First-principles data

r2SCAN+rVV10//rev-vdW-DF2 run on surface reaction SiH2Cl2(ads) → SiH2Cl(ads) + Cl(ads) on CoSi(100) (Co/Si termination, Co precoverage 20.5 nm⁻²), periodic surface cell of 1.17 square nanometres (remark: the same calculation in rev-vdW-DF2 missed its lab check on clean surfaces' barriers; the energy of spin polarization is rev-vdW-DF2's; it may split as it lands; the saddle is mainly another motion than the bond's breaking; the slab's lower magnetic state isn't used; further bonds break past the saddle) finished: reaction barrier measured from the adsorbed reactant = 0.16 eV
PBEsol + spin-orbit coupling + Landauer transport run on stack of hcp osmium (0001) topped by bcc tungsten (110), bottom-up sequence, lattice matching 15:14 (surface cells), largest strain 1%, in-plane rotation of close-packed rows 11° per successive crystal (remark: the same calculation in r2SCAN missed its lab check; an idealized interface) finished: AR = 1.35 fΩ m², mean electron reflectance for upward incidence from the lower Os = 69.3 %, average probability that an electron coming from the upper W is reflected = 44.8 %, Landauer conductance per unit cross-sectional area = 0.4214 ×10¹⁵ S/m²